SnPb₅Se₅Te in P2/m, monoclinic, at 3 GPa
functional: DFT (r2SCAN)
atomic volume: 28.4 Å3/atom